First-principles data

formula; case; theory; remark; E_B(Ru 3d5/2) (E_F = 0, calibrated to one experimental line) [eV]; Ru 3d5/2 CLS relative to the substrate component [eV]
bare Ru(0001); "surface Ru atom (bonded to 9 Ru, and to F of the adsorbate; 0.1 Å above the adsorbate-free surface's top heavy atom; one of 7 alike) beside the adsorbed product of the step MoF6 → MoF5* + F*, coverage 0.99 per nm²"; RPBE ΔSCF on r2SCAN+rVV10 geometries; "its lab check passed, but had no case like this; the product may have lower forms"; 279.78; -0.22